clean (110) surface of GaAs, reaction NH3 → NH2* + H* (dissociative adsorption), 1.35 nm² cell by r²SCAN+rVV10 → QTAIM (Bader) charge of the reacting Ga atom at the transition state 1.01 e, QTAIM (Bader) charge of the reacting As atom at the transition state -0.54 e, QTAIM (Bader) charge of the reacting N atom at the transition state -1.25 e, QTAIM (Bader) charge of the reacting H atom at the transition state 0.09 e
adsorbate-free In0.5Ga0.5As(110), etch step CH3F(g) → CH3 (on 1 As) + F (on 1 Ga) (CH3F breaking its C-F bond), 1.46 nm² cell by r²SCAN+rVV10 (remark: the alloy is an ordered stand-in; charges from the smooth valence density) → net atomic charge of the reacting Ga in the TS from Bader analysis 0.91 e, net atomic charge of the reacting C in the TS from Bader analysis 0.11 e, net atomic charge of the reacting F in the TS from Bader analysis -0.66 e
AlN(10-10) fully covered by NH2 on the top Al sites and H on the top N sites, one per site, reaction N-H* + N-Ga(NH2)2* → (N)2Ga(NH2)* + NH3 (condensation; following N-H* + GaMe3 → N-GaMe2* + CH4 and then N-GaMe2* + NH3 → N-GaMe(NH2)* + CH4 and then N-GaMe(NH2)* + NH3 → N-Ga(NH2)2* + CH4; the grafted Ga is bonded to one N and one NH2 of the surface), 0.93 nm² cell by r²SCAN+rVV10 → QTAIM (Bader) charge of the reacting Ga atom at the transition state 1.70 e
slab of GaN(10-10) with one NH2 adsorbed at each top-layer Ga site and one H at each top-layer N site, etch step *Ga + *NH2 + HCl(g) + H2O(g) → *Ga-Cl + H2O(g) + NH3(g) (HCl turning NH2 into NH3, with H2O as the proton's relay), 0.99 nm² cell by r²SCAN+rVV10 (remark: the saddle covers only a later part of the step; charges from the smooth valence density) → net atomic charge of the reacting Ga in the TS from Bader analysis 1.65 e, net atomic charge of the reacting N in the TS from Bader analysis -1.28 e, net atomic charge of the reacting Cl in the TS from Bader analysis -0.73 e, net atomic charge of the reacting O in the TS from Bader analysis -1.30 e